Calculated properties

| formula | theory | nearest Ru neighbor distance in the transition-state geometry of the most favorable hop [Å] | saddle-point height over the outermost atom of the clean surface, lowest-energy hopping path [Å] | net atomic charge from Bader analysis at the saddle of the easiest hop [e] | abs(m_s) of the adatom from Hirshfeld partitioning, saddle point of the lowest-barrier hop [μ_B] |
|---|---|---|---|---|---|
| single phosphorus atom on the (10-10) face of ruthenium | PBEsol | 2.24 | 1.37 | -0.15 | 0.00 |